Simulation summary

With DFT (r2SCAN), we obtain for Ge substituting for Si in Ba2SiSe4 (space group P21/m) (1 in 4) a substitution energy E_sub of 0.8 eV.
Calculations on Ca₅Zn₄Ga(101) surface (space group P4/mmm) (10.6 Å film) with N12 yield an average DOS within approximately ±0.2 eV of the Fermi level of 0.611 states/eV per atom.
With DFT (r2SCAN), we obtain for Sr₄In₂N (space group I4₁/amd) a unit-cell parameter a of 5.241 Å and a unit-cell edge length c of 30.64 Å. When Sr4In2N (I41/amd) is measured, a = 5.24, c = 30.67 Å (tetragonal).
Calculations on MgCr₅Te₃Se₅ (space group Cm) with optB88-vdW (remark: doubtful: the average over energy may be far from the value at the Fermi level itself, and can even change the other way) yield an average DOS within approximately ±0.4 eV of the Fermi level of 0.226 states/eV per atom.
Calculations on MgBeSe₂(010) surface (space group Cm) (9.6 Å film) with DFT (LDA) (remark: doubtful: it includes the strain energy of another functional's geometry) yield a surface energy per unit area of 0.5 J/m^2.
Calculations on Nb₄Se₃S₃ (space group Pm) with HISS+SOC yield a V/N of 19 Å^3/atom.
With r²SCAN+rVV10, we obtain for Sb on the Te site (next to 3 W) in W₃MoSe₅Te₃ (space group P1) (1 in 12) a unit-cell parameter a of 3.389 Å, a cell length b of 5.860 Å, a unit-cell edge length c of 14.04 Å, an average of the 3 shortest interatomic distances from the doping site of 2.753 Å and a relative change in volume per atom of -0.428 %.
Calculations on SrTaIr(100) surface (space group P4/nmm) (4.5 Å film) with vdW-DF2 (remark: doubtful: it includes the strain energy of another functional's geometry) yield a surface energy per unit area of 1.2 J/m^2.
Calculations on Pb₄S₃Se(001) surface (space group Pmmn) (16.8 Å film) with hybrid DFT (HSE06) yield a calculated direct band gap of 1.479 eV.
With HSE06+D3, we obtain for an isolated sheet of Sn₂Mo₂S₅Se₃ (space group Cm) (2 layers) a calculated direct band gap of 0.717 eV.
With v2-sregTM, we obtain for the (100) surface of TlSe-type InGaSe2 (space group I4/mcm) (12.1 Å film) an average DOS within approximately ±0.2 eV of the Fermi level of 0.170 states/eV per atom.
With PET-OMat-S (machine-learned potential), we obtain for Co₂Pt₃Ni (space group P3̄m1) (remark: without LO-TO splitting) an ω_max(Γ) of 255 cm^-1.
Calculations on Ti substituting for Cr in KCrS2 (space group R3m) (1 in 7) with hybrid DFT (HSE06) yield a calculated ε(lowest unoccupied) − ε(highest occupied) of 1.931 eV, a total spin magnetic moment of the cell of 19 μ_B and a highest spin magnetic moment among all atomic sites of 3.095 μ_B.
With PET-OMat-S (machine-learned potential), we obtain for TaTiSi3C5 (space group Cm) a G_Hill of 80.01 GPa, an E_Hill of 210.1 GPa, a maximum zone-centre vibrational frequency of the computational cell of 767.5 cm^-1, an E_mix (ref. Ti₂Si₃C₅ and Ta₂Si₃C₅, both Cm) of -17.34 meV atom⁻¹, a polycrystalline Poisson's ratio ν (Hill average) of 0.313 and a longitudinal sound speed in the polycrystalline material of 7.476 km/s.
With DFT-PBEsol, we obtain for BaN₃Cl(010) surface (space group P2₁/m) (6.7 Å film) an E_vac − E_VBM of 5.4 eV.
Calculations on TiV₂ (space group I4/mmm) with DFT-PBEsol yield a bulk modulus B of 157 GPa.
Calculations on the (010) surface of Hf4TiC2N3 (space group Immm) (9.0 Å film) with DFT (r2SCAN) yield an average DOS within approximately ±0.2 eV of the Fermi level of 0.231 states/eV per atom.
With DFT (r2SCAN), we obtain for Au₃InSb₂(001) surface (space group I4/mmm) (8.6 Å film) a surface energy per unit area of 0.3 J/m^2.
Calculations on Ti₄In₂C (space group I4₁/amd) with DFT (LDA) yield an average DOS within approximately ±0.4 eV of the Fermi level of 0.798 states/eV per atom.
With DFT-PBEsol, we obtain for RbSnTe₂S (space group P1̄) an electron effective mass m* of 0.31 m₀.
Calculations on Au₂GeSb(112̄0) surface (space group R3̄m) (5.9 Å film) with SCAN+rVV10 (remark: doubtful: it includes the strain energy of another functional's geometry) yield a surface energy per unit area of 0.9 J/m^2.
Calculations on BaSrTe2 (space group R-3m) with TM yield a calculated bandgap of 1.7 eV.
With r²SCAN+SOC, we obtain for a neutral Cu interstitial in AgCu8Se6 (space group R-3) (30-atom cell) an average DOS within approximately ±0.4 eV of the Fermi level of 0.485 states/eV per atom.
With mBEEF, we obtain for Pd₂SnSe₃ (space group P3̄) an average DOS within approximately ±0.4 eV of the Fermi level of 0.478 states/eV per atom.